Simulation summary

With transition-state theory on r²SCAN+rVV10, we obtain for the reaction HfCl4 → HfCl3* + Cl* at a full inhibitor layer of thiophene (bound by thiophene → C4H4S*; 2.5 per nm²) on bare Ru(0001) (1.57 nm² cell, gas at 10 Pa) (remark: not checked against measurements; an unconfirmed saddle; with estimated vibrations) an Arrhenius activation energy of the surface reaction starting from the adsorbed state at 250 °C of 0.21 eV, a log₁₀ of the Arrhenius prefactor for the surface reaction starting from the adsorbed state, in s⁻¹, at 250 °C of 13.1, a log10 of the forward rate constant from the adsorbed state (s⁻¹) at 250 °C of 11.1, a log k_b (base 10, backward reaction, s⁻¹) at 250 °C of 10.5 and a log10 of forward reaction events per site per second at 250 °C, disregarding the reverse reaction of 4.1. With transition-state theory on rev-vdW-DF2//r²SCAN+rVV10, we obtain for the reaction [C4H9O3P]H* + RuCp2 → [C4H9O3P]Ru(C5H5)* + CpH (RuCp2 = bis(cyclopentadienyl)ruthenium) at a full inhibitor layer of butylphosphonic acid (bound by BuPO3H2 → PC4H10O3* + ½ H2; 5.6 per nm²) on bare (100) face of TiN (cell footprint 1.78 nm², gas pressure set to 10 Pa) (remark: not checked against measurements; from a constrained structure, not a true saddle; its electronic state is in doubt; with estimated vibrations) an Arrhenius activation energy of the surface reaction starting from the adsorbed state at 250 °C of 9.07 eV and a log10 of the forward rate constant from the adsorbed state (s⁻¹) at 250 °C of -74.7. With transition-state theory on r²SCAN+rVV10, we obtain for the reaction Hf(NEtMe)4 → Hf(NEtMe)3* + NEtMe* (Hf(NEtMe)4 = tetrakis(ethylmethylamido)hafnium) on unpassivated a-HfO2 slab without adsorbates (cell footprint 1.19 nm², gas pressure set to 10 Pa) (remark: this method missed its lab check on sticking probabilities; crowded by its periodic images; one patch of a glass that a learned potential made; the adsorbed molecule has a nearly broken bond) an Arrhenius activation energy of the surface reaction starting from the adsorbed state at 250 °C of 0.39 eV, a log₁₀ of the Arrhenius prefactor for the surface reaction starting from the adsorbed state, in s⁻¹, at 250 °C of 12.1 and a log10 of the forward rate constant from the adsorbed state (s⁻¹) at 250 °C of 8.4. With transition-state theory on r²SCAN+rVV10, we obtain for the reaction Hf(NMe2)4 → C8H23HfN4* + H* (by C-H scission; Hf(NMe2)4 = tetrakis(dimethylamido)hafnium) at a full inhibitor layer of (dimethylamino)dimethyl(octyl)silane (bound by SiMe2(nOct)(NMe2) → SiC12H28N* + ½ H2; 1.3 per nm²) on bare Cu(111) (1.48 nm² cell, gas at 10 Pa) (remark: not checked against measurements; an unconfirmed saddle; the inhibitors move aside, over an unknown barrier; with estimated vibrations) an Arrhenius activation energy of the surface reaction starting from the adsorbed state at 250 °C of 1.28 eV, a log₁₀ of the Arrhenius prefactor for the surface reaction starting from the adsorbed state, in s⁻¹, at 250 °C of 9.9, a log10 of the forward rate constant from the adsorbed state (s⁻¹) at 250 °C of -2.4, a log k_b (base 10, backward reaction, s⁻¹) at 250 °C of 12.9 and a log10 of the probability of reaction per gas-surface collision at 250 °C of -15.6. With transition-state theory on rev-vdW-DF2//r²SCAN+rVV10, we obtain for the reaction MoCp2H2 → MoH(C5H5)2* + H* (MoCp2H2 = bis(cyclopentadienyl)dihydridomolybdenum) at a full inhibitor layer of bis(dimethylamino)dimethylsilane (bound by SiMe2(NMe2)2 → SiC4H12N* + C2H6N*; 1.3 per nm²), less one molecule per cell, on bare W(110) (1.48 nm² cell, gas at 10 Pa) (remark: not checked against measurements; with estimated vibrations) an Arrhenius activation energy of the surface reaction starting from the adsorbed state at 250 °C of 0.45 eV, a log10 of the forward rate constant from the adsorbed state (s⁻¹) at 250 °C of 8.7, a log k_b (base 10, backward reaction, s⁻¹) at 250 °C of 10.2 and a log10 of the probability of reaction per gas-surface collision at 250 °C of 0.0. With transition-state theory on r²SCAN+rVV10, we obtain for the reaction CHO2* + H2O → HCOOH + OH* at a full inhibitor layer of HCOOH (bound by HCOOH + NH2* → CHO2* + NH3; 4.3 per nm²) on a-Si3N4 surface bearing 4.3 NH2 groups and 4.3 NH groups per nm² (cell footprint 1.16 nm², gas pressure set to 10 Pa) (remark: this method missed its lab check on layers' densities and losses; its edge-sharing tetrahedra may be unusually reactive; one patch of a glass that a learned potential made; the slab has a lower form) an Arrhenius activation energy of the surface reaction starting from the adsorbed state at 250 °C of 0.71 eV, a log₁₀ of the Arrhenius prefactor for the surface reaction starting from the adsorbed state, in s⁻¹, at 250 °C of 10.9, a log10 of the forward rate constant from the adsorbed state (s⁻¹) at 250 °C of 4.1, a log k_b (base 10, backward reaction, s⁻¹) at 250 °C of 8.0 and a log10 of the probability of reaction per gas-surface collision at 250 °C of -7.0. With transition-state theory on r²SCAN+rVV10, we obtain for the reaction [C2H2N3]* + Ru(EtCp)2 → EtCp* + [C2H2N3]Ru(EtCp) (Ru(EtCp)2 = bis(ethylcyclopentadienyl)ruthenium) at a full inhibitor layer of 1,2,4-triazole (bound by triazole + OH* → C2H2N3* + H2O; 3.4 per nm²) on a-SiO2 (4.1 OH/nm²) (cell footprint 1.45 nm², gas pressure set to 10 Pa) (remark: not checked against measurements; a higher saddle may lie on the way; from a constrained structure, not a true saddle; one patch of a glass that a learned potential made; the slab has a lower form; with estimated vibrations) an Arrhenius activation energy of the surface reaction starting from the adsorbed state at 250 °C of 3.22 eV, a log₁₀ of the Arrhenius prefactor for the surface reaction starting from the adsorbed state, in s⁻¹, at 250 °C of 11.1, a log10 of the forward rate constant from the adsorbed state (s⁻¹) at 250 °C of -19.9 and a log10 of the probability of reaction per gas-surface collision at 250 °C of -31.6. Calculations on the reaction Mo(MeCp)(CO)2(NO) → O* + C8H7MoNO2* (Mo(MeCp)(CO)2(NO) = dicarbonyl(methylcyclopentadienyl)(nitrosyl)molybdenum) at a full inhibitor layer of acetylacetone (enol) (bound by Hacac → C5H7O2* + ½ H2; 3.3 per nm²) on clean Mo(110) surface (cell footprint 1.54 nm², gas pressure set to 10 Pa) with transition-state theory on optB88-vdW//r²SCAN+rVV10 (remark: not checked against measurements; a higher saddle may lie on the way; the inhibitors move aside, over an unknown barrier; with estimated vibrations) yield an Arrhenius activation energy of the surface reaction starting from the adsorbed state at 250 °C of 2.33 eV, a log10 of the forward rate constant from the adsorbed state (s⁻¹) at 250 °C of -12.8 and a log10 of the probability of reaction per gas-surface collision at 250 °C of -24.4. Calculations on the reaction O-H* + Hf(MeCp)2Me2 → O-Hf(MeCp)2Me* + CH4 (Hf(MeCp)2Me2 = dimethylbis(methylcyclopentadienyl)hafnium) on a-Ta2O5 (4.7 OH/nm²) (cell footprint 1.27 nm², gas pressure set to 10 Pa) with transition-state theory on optB88-vdW//r²SCAN+rVV10 (remark: r2SCAN+rVV10 missed its lab check on sticking probabilities; one patch of a glass that a learned potential made; the saddle covers only part of the step; the slab has a lower form) yield an Arrhenius activation energy of the surface reaction starting from the adsorbed state at 250 °C of 0.29 eV, a log10 of the forward rate constant from the adsorbed state (s⁻¹) at 250 °C of 9.3, a log k_b (base 10, backward reaction, s⁻¹) at 250 °C of -10.2 and a log10 of the probability of reaction per gas-surface collision at 250 °C of 0.0. With transition-state theory on HSE06-D3(BJ)//r²SCAN+rVV10, we obtain for the reaction C6H6N* + H2 → aniline + H* at a full inhibitor layer of aniline (bound by aniline + OH* → C6H6N* + H2O; 3.6 per nm²) on (0001) surface of wurtzite CoO bearing 5.7 bridging OH groups per square nanometre, representing cobalt native oxide (cell footprint 1.40 nm², gas pressure set to 10 Pa) (remark: r2SCAN+rVV10 missed its lab check on layers' densities and losses; includes a rearrangement of the surface; the reference surface relaxed to a lower form; the surface rearranged as it relaxed) an Arrhenius activation energy of the surface reaction starting from the adsorbed state at 250 °C of 0.49 eV and a log10 of the forward rate constant from the adsorbed state (s⁻¹) at 250 °C of 6.4. With transition-state theory on optB88-vdW//r²SCAN+rVV10, we obtain for the reaction [C2H5S]* + MoO2Cl2 → Cl* + [C2H5S]MoO2Cl at a full inhibitor layer of ethanethiol (bound by EtSH + OH* → C2H5S* + H2O; 4.5 per nm²) on a-Al2O3 (7.2 OH/nm²) (cell footprint 1.11 nm², gas pressure set to 10 Pa) (remark: not checked against measurements; one patch of a glass that a learned potential made; the slab has a lower form; with estimated vibrations) an Arrhenius activation energy of the surface reaction starting from the adsorbed state at 400 °C of 0.57 eV, a log10 of the forward rate constant from the adsorbed state (s⁻¹) at 400 °C of 9.0, a log k_b (base 10, backward reaction, s⁻¹) at 400 °C of 8.7 and a log10 of the probability of reaction per gas-surface collision at 400 °C of -2.9. With transition-state theory on HSE06-D3(BJ)//r²SCAN+rVV10, we obtain for the reaction Ge2H6 → GeH2(GeH3)* + H* on clean Ge(100)-p(2×2) with buckled dimers (cell footprint 1.28 nm², gas pressure set to 10 Pa) (remark: r2SCAN+rVV10 missed its lab check on sticking probabilities; a lower path may exist; with estimated vibrations) an Arrhenius activation energy of the surface reaction starting from the adsorbed state at 250 °C of 0.63 eV, a log10 of the forward rate constant from the adsorbed state (s⁻¹) at 250 °C of 8.1, a log k_b (base 10, backward reaction, s⁻¹) at 250 °C of -2.4 and a log10 of forward reaction events per site per second at 250 °C, disregarding the reverse reaction of 3.2.